Simulation summary

Q: What does LDA give for rutile-type TiO₂ with 2 substitutional Mg on the Ti sublattice and 2 vacancies on the O sublattice per 8-formula-unit cell (most stable configuration found, cell and ions fully relaxed, P1 symmetry, ideal rutile axes (a ≤ b)) (remark: not checked against measurements; the rutile cell is probably only metastable)?
A: The a is 4.519 angstrom, the unit cell parameter b is 4.604 angstrom, the cell length c is 3.015 angstrom, the cell volume per formula unit is 31.34 Å3 and the maximum lattice angle deviation from 90° is 1.3 degrees.